Simulation summary

SnGe [P3m1, #156], Mn<sub>Sn</sub> center, sublattice concentration 1/18 / HSE03 / net spin magnetisation per cell 3 μB / max. atomic spin moment m<sub>s</sub> 4.031 μB
Mg<sub>3</sub>ZnTe<sub>4</sub> [P-43m, #215], Al<sub>Mg</sub> center, sublattice concentration 1/12 / RPBE (remark: doubtful) / net spin magnetisation per cell 0.092 μB / max. atomic spin moment m<sub>s</sub> 0.014 μB
TiPN<sub>3</sub> [Amm2, #38], Fe<sub>Ti</sub> center, sublattice concentration 1/6 / PBEsol (remark: doubtful: the moment doesn't fit the electron count, so bands are partly filled on this k-mesh) / net spin magnetisation per cell 3.778 μB / max. atomic spin moment m<sub>s</sub> 2.753 μB
gallium monotelluride, neutral Ga<sub>Te</sub> center in a sheet, periodic cell with 36 atoms / r2SCAN (remark: doubtful) / net spin magnetisation per cell 1 μB
K<sub>2</sub>BrCl [P4/mmm, #123], neutral Li<sub>i</sub> center, periodic cell with 32 atoms / PBE (remark: doubtful: the moment doesn't fit the electron count, so bands are partly filled on this k-mesh) / net spin magnetisation per cell 0.659 μB / max. atomic spin moment m<sub>s</sub> 0.004 μB
gallium mononitride [I-4m2, #119], Ge<sub>N</sub> center, -2.4% (001) epitaxial strain, dopant fraction 1/16 / PBE+D3 (remark: doubtful: the moment doesn't fit the electron count, so bands are partly filled on this k-mesh) / net spin magnetisation per cell 0.821 μB / max. atomic spin moment m<sub>s</sub> 0.348 μB
SiC<sub>4</sub> [R3m, #160], neutral V<sub>C</sub> center (site 1 of 8), periodic cell with 40 atoms / PBE+D3 (remark: doubtful) / net spin magnetisation per cell 0.125 μB / max. atomic spin moment m<sub>s</sub> 0.016 μB
Ge2CO2 [I-4m2], neutral Ge vacancy, 25-atom cell / r2SCAN+D3(BJ) / net spin magnetisation per cell 2 μB / max. atomic spin moment m<sub>s</sub> 0.691 μB
W<sub>3</sub>MoSe<sub>8</sub> [Pmm2, #25], neutral V<sub>W</sub> center (site 1 of 3), periodic cell with 24 atoms / vdW-DF-C09 (remark: doubtful: the moment doesn't fit the electron count, so bands are partly filled on this k-mesh) / net spin magnetisation per cell 0.696 μB / max. atomic spin moment m<sub>s</sub> 0.082 μB
Ga3AlP4 [Pmm2], neutral Ga interstitial, 32-atom cell / PBEsol (remark: doubtful) / net spin magnetisation per cell 0.154 μB / max. atomic spin moment m<sub>s</sub> 0.004 μB
Na<sub>3</sub>Li<sub>2</sub>ReO<sub>6</sub> [C2, #5], Pb<sub>Na</sub> center (site 3 of 3), sublattice concentration 1/9 / PBEsol / net spin magnetisation per cell 0.999 μB / max. atomic spin moment m<sub>s</sub> 0.304 μB
PbSi<sub>4</sub>C<sub>5</sub> [R3m, #160], N<sub>C</sub> center (site 3 of 5), sublattice concentration 1/15 / HSE06 (remark: doubtful) / net spin magnetisation per cell 1 μB
Ga3Al3As5Sb [P1], neutral Sb-on-Al antisite (site 2 of 3), 24-atom cell / revPBE / net spin magnetisation per cell 0.000 μB / max. atomic spin moment m<sub>s</sub> 0.000 μB
Mo2STe3 [P3m1], Sb substituting for Te (site 3 of 3), 8.33% Sb / HSE06 (remark: doubtful) / net spin magnetisation per cell 0.000 μB / max. atomic spin moment m<sub>s</sub> 0.000 μB
willemite-II trisilicon tetranitride, Ga<sub>Si</sub> center, sublattice concentration 1/12 / PBE+D3(BJ) (remark: doubtful) / net spin magnetisation per cell 0.010 μB / max. atomic spin moment m<sub>s</sub> 0.001 μB
MgHfTa2O8 [P2], neutral Ta vacancy (site 1 of 2), 24-atom cell / PBEsol / net spin magnetisation per cell 5 μB / max. atomic spin moment m<sub>s</sub> 0.902 μB
GeO2 [C2], Sb substituting for Ge (site 2 of 3), 1 in 8 / PW91 / net spin magnetisation per cell 1 μB / max. atomic spin moment m<sub>s</sub> 0.186 μB
HfZr<sub>3</sub>O<sub>8</sub> [Pmm2, #25], Zr-site vanadium (site 2 of 2), sublattice concentration 1/6 / r2SCAN / net spin magnetisation per cell 1 μB / max. atomic spin moment m<sub>s</sub> 0.758 μB
GeSi2N4 [Pm], neutral Ge vacancy (site 2 of 2), 28-atom cell / RPBE / net spin magnetisation per cell 4 μB / max. atomic spin moment m<sub>s</sub> 0.859 μB
matlockite-type bismuth(III) oxyiodide, Ti<sub>Bi</sub> center, sublattice concentration 1/8 / LDA (remark: doubtful: the moment doesn't fit the electron count, so bands are partly filled on this k-mesh) / net spin magnetisation per cell 0.778 μB / max. atomic spin moment m<sub>s</sub> 0.708 μB
rhombohedral tetraaluminium tricarbide, N<sub>C</sub> center (5-fold site), sublattice concentration 1/12 / PBE (remark: doubtful) / net spin magnetisation per cell 0.161 μB / max. atomic spin moment m<sub>s</sub> 0.003 μB
Y<sub>2</sub>PF<sub>3</sub> [Cmmm, #65], Si<sub>P</sub> center, sublattice concentration 1/4 / vdW-DF-C09 / net spin magnetisation per cell 1 μB / max. atomic spin moment m<sub>s</sub> 0.687 μB
Na4HgP2 [R-3m], Si substituting for P, 1 in 8 / AM05 (remark: doubtful: the moment doesn't fit the electron count, so bands are partly filled on this k-mesh) / net spin magnetisation per cell 0.778 μB / max. atomic spin moment m<sub>s</sub> 0.345 μB
GaAlN<sub>2</sub> [P3m1, #156], Si<sub>Al</sub> center (site 3 of 3), Si doping level: 16.7% / LDA (remark: doubtful) / net spin magnetisation per cell 0.147 μB / max. atomic spin moment m<sub>s</sub> 0.137 μB
Ba3Zr2O7 [I4/mmm], neutral H interstitial, 24-atom cell / LDA (remark: doubtful) / net spin magnetisation per cell 0.333 μB / max. atomic spin moment m<sub>s</sub> 0.115 μB
GeSi<sub>3</sub>O<sub>8</sub> [Cmmm, #65], N<sub>O</sub> center (site 3 of 3), N doping level: 6.25% / PBE / net spin magnetisation per cell 1 μB / max. atomic spin moment m<sub>s</sub> 0.296 μB
SnC<sub>3</sub>O<sub>8</sub> [C2, #5], Al<sub>C</sub> center (site 1 of 2), sublattice concentration 1/6 / PBEsol / net spin magnetisation per cell 1 μB / max. atomic spin moment m<sub>s</sub> 0.331 μB
Be<sub>8</sub>SbTe<sub>7</sub> [Fmm2, #42], dopants close together / r2SCAN / net spin magnetisation per cell 0.004 μB / max. atomic spin moment m<sub>s</sub> 0.000 μB
Al<sub>4</sub>As<sub>3</sub>P [P-43m, #215], neutral V<sub>Al</sub> center, periodic cell with 32 atoms / PBE (remark: doubtful: the moment doesn't fit the electron count, so bands are partly filled on this k-mesh) / net spin magnetisation per cell 1.881 μB / max. atomic spin moment m<sub>s</sub> 0.158 μB
VCr<sub>2</sub>AlO<sub>6</sub> [R3, #146], Si<sub>Al</sub> center, sublattice concentration 1/4 / r2SCAN (remark: not the ground state) / net spin magnetisation per cell 33 μB / max. atomic spin moment m<sub>s</sub> 2.482 μB
CdZnSeTe [R3m, #160], Ga<sub>Zn</sub> center, sublattice concentration 1/7 / PBE (remark: doubtful: the moment doesn't fit the electron count, so bands are partly filled on this k-mesh) / net spin magnetisation per cell 0.778 μB / max. atomic spin moment m<sub>s</sub> 0.262 μB
normal spinel Mg2TiO4 [Fd-3m], Cl substituting for O, 12.5% Cl / r2SCAN / net spin magnetisation per cell 1 μB / max. atomic spin moment m<sub>s</sub> 0.367 μB